Within HSE, a Ga-on-Zr substitution in Pb2ZrTiO6 (R3m) (remark: the host's gap is unsure; not checked against measurements) is found to have a (1+/1−) level relative to the valence band maximum of 0.30 eV and a (1+/1−) level's depth below the conduction band minimum of 3.63 eV.
A Cl-on-N substitution in Si2CN4 (Aea2) (at the 8b Wyckoff position with 1 C nearest neighbours, average distance 1.21 Å) was studied in HSE (remark: the host's gap may be too narrow), where its (2+/0) level relative to the valence band maximum equals 0.46 eV and its (2+/0) level's depth below the conduction band minimum equals 5.35 eV.
The Ga vacancy adjacent to the As vacancy in zinc-blende GaAs (F-43m) (lowest formation energy configuration for each q) was studied in HSE, where its (0/2−) level relative to the valence band maximum equals 0.78 eV, its pressure coefficient of ε(0/-2) − EV equals -80 meV/GPa and its rate of change with pressure of EC − ET for the (0/-2) level equals 197 meV/GPa.
A Zn-on-As substitution in alpha-As2Se3 (Wyckoff position 4e, coordinated by 3 Se at 2.42 Å on average) was studied in HSE (remark: a charge may not be stable; not checked against measurements), where its (1+/1−) level relative to the valence band maximum equals 0.59 eV and its (1+/1−) level's depth below the conduction band minimum equals 1.47 eV.